formula, symmetry, case, theory, result, experiment
Ca2GaSe, #63, -, r²SCAN, volumetric mass density 3.62 g/cm^3; atomization energy per atom 3.78 eV/atom; DOS at the Fermi level 0.22 per eV per atom, -
Co3F8, #12, start: HSE06, spin-polarised G0W0 from HSE06, E(lowest unoccupied d) − E_CBM (G₀W₀/HSE06) 0.00 eV, -
WTc4N3, #187, -, r²SCAN, shear modulus 168.2 GPa; Young modulus 437 GPa, -
BaAgF6, #2, -, r²SCAN, volumetric mass density 5.17 g/cm^3; decomposition energy ΔEd (compound minus competing phases) -48 meV atom⁻¹; atomization energy per atom 3.53 eV/atom, -
tetragonal BaFe2As2, #139, -, GGA-PBE, volumetric mass density 6.50 g/cm^3; decomposition energy ΔEd (compound minus competing phases) -49 meV atom⁻¹; atomization energy per atom 4.11 eV/atom; DOS at the Fermi level 0.29 per eV per atom, -
Zr2TaNbB4, Pmm2, -, r²SCAN, heat of formation -0.8 eV/atom, -
double perovskite Ba2NiWO6, -, -, r2SCAN+U, largest site-resolved magnetic moment 1.73 μB; net magnetization 0.00 T; min(E_non-FM) − EFM -8 meV per magnetic atom, "ordered moment 2.3 μB (perovskite, for Ni, neutron diffraction)"
CdAs, #14, -, r2SCAN+rVV10, volumetric mass density 6.25 g/cm^3; atomization energy per atom 2.31 eV/atom; DOS at the Fermi level 0.007 per eV per atom, "CdAs (orthorhombic, Pbca): density 6.63 g/cm³"
Nb5MoN3, #8, -, r²SCAN, bulk modulus 277 GPa, -
CuFeO(AsO4), #15, -, r2SCAN+rVV10, heat of formation -1.3 eV/atom, -
LiPd4P2, #65, -, r2SCAN+rVV10, volume per atom 15 Å³/atom, -
RaMnO(BO3), P-6, -, r2SCAN+U+rVV10, volume per atom 13 Å³/atom, -